{"compound": "V3Ru", "space_group": "Immm", "method": "DFT-r2SCAN", "electron-phonon resistivity at 300 K [μΩ·cm]": 10}
{"compound": "Ge2MgRu2", "space_group": "I4/mmm", "method": "DFT-PBEsol", "electron-phonon resistivity at 300 K [μΩ·cm]": 26}
{"compound": "Ni6SnTa", "space_group": "P4/mmm", "method": "DFT-PBEsol", "electron-phonon resistivity at 300 K [μΩ·cm]": 37}
{"compound": "OTi", "space_group": "P-62m", "expt.": "OTi (phase not stated): resistivity 170 μΩ cm", "method": "DFT-PBEsol", "remark": "doubtful", "electron-phonon resistivity at 300 K [μΩ·cm]": 23}
{"compound": "Cu3MoZn2", "space_group": "P4/mmm", "method": "DFT-PBEsol", "electron-phonon resistivity at 300 K [μΩ·cm]": 10}
{"compound": "BaZn", "space_group": "P4/mmm", "method": "DFT-r2SCAN", "electron-phonon resistivity at 300 K [μΩ·cm]": 27}
{"compound": "HNb2", "space_group": "C222", "method": "DFT-r2SCAN", "electron-phonon resistivity at 300 K [μΩ·cm]": 14}
{"compound": "C2Hf3S2Sc", "space_group": "P3m1", "method": "DFT-r2SCAN", "electron-phonon resistivity at 300 K [μΩ·cm]": 34}
{"compound": "P4Ru6Y", "space_group": "P-6m2", "method": "DFT-r2SCAN", "electron-phonon resistivity at 300 K [μΩ·cm]": 38}
{"compound": "infinite-layer CaCuO2", "system": "under biaxial strain of -0.8% in the (110) plane", "method": "DFT-r2SCAN", "electron-phonon resistivity at 300 K [μΩ·cm]": 6}
{"compound": "InOSc2", "space_group": "R-3m", "method": "DFT-PBEsol", "electron-phonon resistivity at 300 K [μΩ·cm]": 14}
{"compound": "Mg3Ca", "space_group": "Pm-3m", "system": "on the lattice of Mg3Y", "method": "DFT-PBEsol", "electron-phonon resistivity at 300 K [μΩ·cm]": 7}
{"compound": "C2Ta2VW", "space_group": "Pm", "method": "DFT-PBEsol", "electron-phonon resistivity at 300 K [μΩ·cm]": 17}
{"compound": "GeHfZn2", "space_group": "P4/mmm", "method": "DFT-PBEsol", "electron-phonon resistivity at 300 K [μΩ·cm]": 13}
{"compound": "Ir4Sc3Ti", "space_group": "P4/mmm", "method": "DFT-PBEsol", "electron-phonon resistivity at 300 K [μΩ·cm]": 14}
{"compound": "Ti3W3Au2", "space_group": "R32", "method": "DFT-PBEsol", "remark": "doubtful", "electron-phonon resistivity at 300 K [μΩ·cm]": 149}
{"compound": "CuGa3Sc2", "space_group": "P3m1", "system": "same cell size and shape as Sc2AuGa3", "method": "DFT-PBEsol", "electron-phonon resistivity at 300 K [μΩ·cm]": 23}
{"compound": "GaHf2Sb3", "space_group": "P-4m2", "system": "same cell size and shape as Hf2SnSb3", "method": "DFT-r2SCAN", "electron-phonon resistivity at 300 K [μΩ·cm]": 57}
{"compound": "LaYGaGe", "space_group": "Amm2", "method": "DFT-PBEsol", "electron-phonon resistivity at 300 K [μΩ·cm]": 67}
{"compound": "V2PdAuS4", "space_group": "P-3m1", "method": "DFT-PBEsol", "remark": "doubtful", "electron-phonon resistivity at 300 K [μΩ·cm]": 75}
{"compound": "NbPd2W", "space_group": "Pmmm", "method": "DFT-r2SCAN", "electron-phonon resistivity at 300 K [μΩ·cm]": 14}
{"compound": "Cu2P4Sr", "space_group": "I4/mmm", "method": "DFT-r2SCAN", "electron-phonon resistivity at 300 K [μΩ·cm]": 67}
{"compound": "CoGa2", "space_group": "P4/mmm", "system": "under biaxial strain of -2% in the (110) plane", "method": "DFT-r2SCAN", "electron-phonon resistivity at 300 K [μΩ·cm]": 9}
{"compound": "RhV", "space_group": "Cmcm", "method": "DFT-r2SCAN", "remark": "doubtful", "electron-phonon resistivity at 300 K [μΩ·cm]": 56}